Crystal  System  Functional  Remark  Result
splitting of surface-bound (CH$_3$)$_3$CNH$_2$ into surface-bound CH$_3$C(CH$_2$)(CH$_3$)NH$_2$ and H on the iridium (111) surface already carrying 1.9 cyclopentadienyl ligands per square nanometer  lateral cell area: 1.61 nm²  harmonic transition-state theory on RPBE//rev-vdW-DF2  the layer has a lower arrangement that the search missed; may be too fast, as any rise to the separated fragments isn't counted  base-10 logarithm of the forward reaction rate constant in s⁻¹ at 200 °C 0.5; base-10 logarithm of the forward reaction rate constant in s⁻¹ at 300 °C 2.6; base-10 logarithm of the forward reaction rate constant in s⁻¹ at 400 °C 4.0
reaction Rh(acac)(CO)$_2$* → Rh(CH$_3$C(O)CHC(CH$_2$)O)(CO)$_2$* + H* on Rh(211) precovered with 4.5 Si per nm²  1.78 nm² cell, acac: acetylacetonate  harmonic transition-state theory on optB88-vdW//rev-vdW-DF2  the same calculation in rev-vdW-DF2 missed its lab check on clean surfaces' barriers; may be too fast, as any rise to the separated fragments isn't counted  base-10 logarithm of the forward reaction rate constant in s⁻¹ at 200 °C 6.4; base-10 logarithm of the forward reaction rate constant in s⁻¹ at 300 °C 7.5; base-10 logarithm of the forward reaction rate constant in s⁻¹ at 400 °C 8.3; log10 of the fraction of gas-phase collisions with the surface that lead to reaction at 300 °C 0.0